Task: estimate the r²SCAN + T-matrix and Boltzmann transport result for Au_Mg in rock-salt MgO (charge -1, no free-carrier scattering) (remark: this method missed its lab check on dopants that give free carriers; the defect's scattering is probably a little low; may not be converged in the phonon mesh).
Answer: lattice thermal conductivity at 300 K (1e17 defects/cm³) 53.7 W/(m K), lattice thermal conductivity at 300 K (1e18 defects/cm³) 53.4 W/(m K), lattice thermal conductivity at 300 K (1e19 defects/cm³) 50.6 W/(m K), lattice thermal conductivity at 300 K (1e20 defects/cm³) 36.4 W/(m K) and lattice thermal conductivity at 300 K (1e21 defects/cm³) 13.1 W/(m K)

Q: What does r²SCAN + T-matrix and Boltzmann transport give for Be_B in c-BAs (charge -1, no free-carrier scattering, 1e20 defects/cm³) (remark: this method missed its lab check on dopants that give free carriers)?
A: The lattice thermal conductivity at 300 K (free paths limited by boundaries to 20 nm) is 21.9 W/(m K), the lattice thermal conductivity at 300 K (free paths limited by boundaries to 100 nm) is 73.4 W/(m K) and the lattice thermal conductivity at 300 K (free paths limited by boundaries to 1000 nm) is 192 W/(m K).

Task: estimate the r²SCAN + T-matrix and Boltzmann transport result for Cu on Si's site in 3C-SiC (F-43m) (neutral, 3 unpaired electrons, 1e20 defects/cm³) (remark: this method missed its lab check; leaves out scattering by the defect's spin or reorientation; may not be converged in the phonon mesh).
Answer: lattice thermal conductivity at 300 K (with only the defect's mass change) 294 W/(m K) and lattice thermal conductivity at 300 K (with only the defect's force-constant change) 312 W/(m K)

Q: What does HSE06 (partly with r²SCAN force constants) + T-matrix and Boltzmann transport give for W_Al in wurtzite AlN (P63mc) (charge +1, 2 unpaired electrons, no free-carrier scattering, 1e20 defects/cm³) (remark: the same calculation in r2SCAN missed its lab check on dopants that give free carriers; the defect's scattering is probably a little low; leaves out scattering by the defect's spin or reorientation)?
A: The lattice thermal conductivity at 300 K (perpendicular to c) is 105 W/(m K) and the lattice thermal conductivity at 300 K (along c) is 110 W/(m K).

Q: What does HSE06 (partly with r²SCAN force constants) + T-matrix and Boltzmann transport give for W_Al in zinc-blende AlAs (charge +1, 2 unpaired electrons, no free-carrier scattering, 1e20 defects/cm³) (remark: the same calculation in r2SCAN missed its lab check on dopants that give free carriers; leaves out scattering by the defect's spin or reorientation)?
A: The lattice thermal conductivity at 300 K (with only the defect's mass change) is 32.5 W/(m K).

Task: estimate the HSE06 (partly with r²SCAN force constants) + T-matrix and Boltzmann transport result for a vacancy on O's site in β-Ga2O3 (C2/m) (threefold (two tetrahedral Ga neighbors) O site, charge +2, no free-carrier scattering, averaged over directions) (remark: the same calculation in r2SCAN missed its lab check on dopants that give free carriers; the defect's scattering is probably a little low; a lower structure may have been missed; this charge state may not be the stable one).
Answer: lattice thermal conductivity at 300 K (1e17 defects/cm³) 16.2 W/(m K), lattice thermal conductivity at 300 K (1e18 defects/cm³) 16.2 W/(m K), lattice thermal conductivity at 300 K (1e19 defects/cm³) 15.6 W/(m K), lattice thermal conductivity at 300 K (1e20 defects/cm³) 12.2 W/(m K) and lattice thermal conductivity at 300 K (1e21 defects/cm³) 6.49 W/(m K)

Task: estimate the HSE06 (partly with r²SCAN force constants) + T-matrix and Boltzmann transport result for As_i in bixbyite In2O3 (charge +3, no free-carrier scattering) (remark: the same calculation in r2SCAN missed its lab check on dopants that give free carriers; the defect's scattering is probably a little low; rough, as an atom is too loosely held to be harmonic).
Answer: lattice thermal conductivity at 300 K (1e17 defects/cm³) 12.7 W/(m K), lattice thermal conductivity at 300 K (1e18 defects/cm³) 12.2 W/(m K), lattice thermal conductivity at 300 K (1e19 defects/cm³) 10.0 W/(m K) and lattice thermal conductivity at 300 K (1e20 defects/cm³) 5.21 W/(m K)

Task: estimate the r²SCAN + T-matrix and Boltzmann transport result for B_Hf in baddeleyite-type HfO2 (charge -1, B relaxed off the site, like an interstitial beside a vacancy, no free-carrier scattering, 1e20 defects/cm³, averaged over directions) (remark: this method missed its lab check on dopants that give free carriers; the defect's scattering is probably a little low; the host's anharmonic force constants fit less well than usual).
Answer: lattice thermal conductivity at 300 K (free paths limited by boundaries to 20 nm) 4.43 W/(m K), lattice thermal conductivity at 300 K (free paths limited by boundaries to 100 nm) 6.41 W/(m K) and lattice thermal conductivity at 300 K (free paths limited by boundaries to 1000 nm) 8.68 W/(m K)

Task: estimate the PBEsol (partly with r²SCAN force constants) + T-matrix and Boltzmann transport result for Fe_Ga in cubic GaAs (neutral, 5 unpaired electrons) (remark: the same calculation in r2SCAN missed its lab check; leaves out scattering by the defect's spin or reorientation; the change in the bonds probably reaches beyond the atoms calculated).
Answer: lattice thermal conductivity at 300 K (1e17 defects/cm³) 35.9 W/(m K), lattice thermal conductivity at 300 K (1e18 defects/cm³) 35.8 W/(m K), lattice thermal conductivity at 300 K (1e19 defects/cm³) 35.0 W/(m K), lattice thermal conductivity at 300 K (1e20 defects/cm³) 29.2 W/(m K) and lattice thermal conductivity at 300 K (1e21 defects/cm³) 15.4 W/(m K)

Q: What does PBEsol (partly with r²SCAN force constants) + T-matrix and Boltzmann transport give for interstitial Zn in diamond-cubic Ge (Fd-3m) (neutral) (remark: the same calculation in r2SCAN missed its lab check; from a small supercell, whose images affect the defect strongly; the host's gap nearly or wholly closes in this functional; sensitive to a small gap between the defect's levels)?
A: The lattice thermal conductivity at 300 K (1e17 defects/cm³) is 49.9 W/(m K), the lattice thermal conductivity at 300 K (1e18 defects/cm³) is 49.3 W/(m K), the lattice thermal conductivity at 300 K (1e19 defects/cm³) is 45.2 W/(m K), the lattice thermal conductivity at 300 K (1e20 defects/cm³) is 31.5 W/(m K) and the lattice thermal conductivity at 300 K (1e21 defects/cm³) is 14.1 W/(m K).

Task: estimate the PBEsol (partly with r²SCAN force constants) + T-matrix and Boltzmann transport result for P_O in ZnInGaO4 (R3m) (ordered model, (3 Ga + 1 Zn)-coordinated O site, charge +1, P relaxed off the site, no free-carrier scattering, 1e20 defects/cm³, averaged over directions) (remark: the same calculation in r2SCAN missed its lab check on dopants that give free carriers; the defect's scattering is probably a little low; the real, disordered material conducts heat much less well).
Answer: lattice thermal conductivity at 300 K (free paths limited by boundaries to 20 nm) 4.39 W/(m K), lattice thermal conductivity at 300 K (free paths limited by boundaries to 100 nm) 7.12 W/(m K) and lattice thermal conductivity at 300 K (free paths limited by boundaries to 1000 nm) 11.9 W/(m K)

Task: estimate the HSE06 (partly with r²SCAN force constants) + T-matrix and Boltzmann transport result for B_i in C (Fd-3m) (charge -1, no free-carrier scattering, 1e20 defects/cm³) (remark: the same calculation in r2SCAN missed its lab check on dopants that give free carriers; from a small supercell, whose images affect the defect strongly).
Answer: lattice thermal conductivity at 300 K (free paths limited by boundaries to 20 nm) 63.8 W/(m K), lattice thermal conductivity at 300 K (free paths limited by boundaries to 100 nm) 175 W/(m K) and lattice thermal conductivity at 300 K (free paths limited by boundaries to 1000 nm) 387 W/(m K)

Q: What does HSE06 (partly with r²SCAN force constants) + T-matrix and Boltzmann transport give for Pt_In in zinc-blende InP (F-43m) (charge -1, no free-carrier scattering) (remark: the same calculation in r2SCAN missed its lab check on dopants that give free carriers; the defect's scattering is probably a little low; rough, as its electronic state depends on the k-points; the force constants are rough)?
A: The lattice thermal conductivity at 300 K (1e17 defects/cm³) is 70.9 W/(m K), the lattice thermal conductivity at 300 K (1e18 defects/cm³) is 64.6 W/(m K), the lattice thermal conductivity at 300 K (1e19 defects/cm³) is 43.3 W/(m K), the lattice thermal conductivity at 300 K (1e20 defects/cm³) is 20.8 W/(m K) and the lattice thermal conductivity at 300 K (1e21 defects/cm³) is 8.52 W/(m K).

Q: What does HSE06 (partly with r²SCAN force constants) + T-matrix and Boltzmann transport give for Sb_Al in zinc-blende AlP (charge +2, no free-carrier scattering, 1e20 defects/cm³) (remark: the same calculation in r2SCAN missed its lab check on dopants that give free carriers; the defect's scattering is probably a little low)?
A: The lattice thermal conductivity at 300 K (free paths limited by boundaries to 20 nm) is 10.4 W/(m K), the lattice thermal conductivity at 300 K (free paths limited by boundaries to 100 nm) is 19.6 W/(m K) and the lattice thermal conductivity at 300 K (free paths limited by boundaries to 1000 nm) is 29.8 W/(m K).

Task: estimate the HSE06 (partly with r²SCAN force constants) + T-matrix and Boltzmann transport result for Ta_Si in zinc-blende GeSi (F-43m) (ordered model, charge +1, Ta relaxed off the site, like an interstitial beside a vacancy, no free-carrier scattering) (remark: the same calculation in r2SCAN missed its lab check on dopants that give free carriers; from a small supercell, whose images affect the defect strongly; the real, disordered material conducts heat much less well).
Answer: lattice thermal conductivity at 300 K (1e17 defects/cm³) 131 W/(m K), lattice thermal conductivity at 300 K (1e18 defects/cm³) 119 W/(m K), lattice thermal conductivity at 300 K (1e19 defects/cm³) 75.9 W/(m K) and lattice thermal conductivity at 300 K (1e20 defects/cm³) 29.5 W/(m K)

Q: What does HSE06 (partly with r²SCAN force constants) + T-matrix and Boltzmann transport give for O_i in wurtzite GaN (charge -2, no free-carrier scattering, averaged over directions) (remark: the same calculation in r2SCAN missed its lab check on dopants that give free carriers; the defect's scattering is probably a little low)?
A: The lattice thermal conductivity at 300 K (1e17 defects/cm³) is 238 W/(m K), the lattice thermal conductivity at 300 K (1e18 defects/cm³) is 233 W/(m K), the lattice thermal conductivity at 300 K (1e19 defects/cm³) is 198 W/(m K), the lattice thermal conductivity at 300 K (1e20 defects/cm³) is 102 W/(m K) and the lattice thermal conductivity at 300 K (1e21 defects/cm³) is 34.2 W/(m K).

Task: estimate the HSE06 (partly with r²SCAN force constants) + T-matrix and Boltzmann transport result for Ca_Al in alpha-Al2O3 (R-3c) (charge -1, no free-carrier scattering, 1e20 defects/cm³, averaged over directions) (remark: the same calculation in r2SCAN missed its lab check on dopants that give free carriers; the defect's scattering is probably a little low).
Answer: lattice thermal conductivity at 300 K (with only the defect's force-constant change) 31.1 W/(m K)

Task: estimate the r²SCAN + T-matrix and Boltzmann transport result for interstitial O in AlSb (F-43m) (charge -2, no free-carrier scattering, 1e20 defects/cm³) (remark: this method missed its lab check on dopants that give free carriers; the defect's scattering is probably a little low).
Answer: lattice thermal conductivity at 300 K (free paths limited by boundaries to 20 nm) 3.50 W/(m K), lattice thermal conductivity at 300 K (free paths limited by boundaries to 100 nm) 6.21 W/(m K) and lattice thermal conductivity at 300 K (free paths limited by boundaries to 1000 nm) 10.8 W/(m K)

Q: What does PBEsol (partly with r²SCAN force constants) + T-matrix and Boltzmann transport give for P_O in wurtzite BeO (charge -1, no free-carrier scattering, 1e20 defects/cm³) (remark: the same calculation in r2SCAN missed its lab check on dopants that give free carriers; the defect's scattering is probably a little low; the change in the bonds probably reaches beyond the atoms calculated)?
A: The lattice thermal conductivity at 300 K (perpendicular to c) is 175 W/(m K) and the lattice thermal conductivity at 300 K (along c) is 189 W/(m K).

Q: What does r²SCAN + T-matrix and Boltzmann transport give for In_Ga in zinc-blende GaP (F-43m) (neutral, 1e20 defects/cm³) (remark: this method missed its lab check)?
A: The lattice thermal conductivity at 300 K (with only the defect's mass change) is 62.0 W/(m K) and the lattice thermal conductivity at 300 K (with only the defect's force-constant change) is 85.4 W/(m K).

Q: What does HSE06 (partly with r²SCAN force constants) + T-matrix and Boltzmann transport give for N_Si in diamond cubic Si (Fd-3m) (charge -1, N relaxed off the site, no free-carrier scattering) (remark: the same calculation in r2SCAN missed its lab check on dopants that give free carriers; rough, as it's largely extrapolated to long waves; from a small supercell, whose images affect the defect strongly)?
A: The lattice thermal conductivity at 300 K (1e21 defects/cm³) is 25.9 W/(m K).

Task: estimate the PBEsol (partly with r²SCAN force constants) + T-matrix and Boltzmann transport result for B_Si in β-Si3N4 (charge -1, no free-carrier scattering, 1e20 defects/cm³) (remark: the same calculation in r2SCAN missed its lab check on dopants that give free carriers; the defect's scattering is probably a little low; this method makes the pure crystal's conductivity far too high).
Answer: lattice thermal conductivity at 300 K (perpendicular to c) 98.0 W/(m K) and lattice thermal conductivity at 300 K (along c) 214 W/(m K)

Q: What does HSE06 (partly with r²SCAN force constants) + T-matrix and Boltzmann transport give for Ti_In in zinc-blende InAs (F-43m) (charge +1, no free-carrier scattering) (remark: the same calculation in r2SCAN missed its lab check on dopants that give free carriers; the defect's scattering is probably a little low)?
A: The lattice thermal conductivity at 300 K (1e17 defects/cm³) is 27.2 W/(m K), the lattice thermal conductivity at 300 K (1e18 defects/cm³) is 27.0 W/(m K), the lattice thermal conductivity at 300 K (1e19 defects/cm³) is 25.3 W/(m K), the lattice thermal conductivity at 300 K (1e20 defects/cm³) is 17.3 W/(m K) and the lattice thermal conductivity at 300 K (1e21 defects/cm³) is 7.57 W/(m K).

Q: What does HSE06 (partly with r²SCAN force constants) + T-matrix and Boltzmann transport give for V on Sn's site in rutile SnO2 (P42/mnm) (charge +1, no free-carrier scattering, averaged over directions) (remark: the same calculation in r2SCAN missed its lab check on dopants that give free carriers; the defect's scattering is probably a little low; the change in the bonds probably reaches beyond the atoms calculated; rough, as an atom is too loosely held to be harmonic)?
A: The lattice thermal conductivity at 300 K (1e17 defects/cm³) is 47.7 W/(m K), the lattice thermal conductivity at 300 K (1e18 defects/cm³) is 47.5 W/(m K), the lattice thermal conductivity at 300 K (1e19 defects/cm³) is 46.0 W/(m K), the lattice thermal conductivity at 300 K (1e20 defects/cm³) is 36.6 W/(m K) and the lattice thermal conductivity at 300 K (1e21 defects/cm³) is 17.3 W/(m K).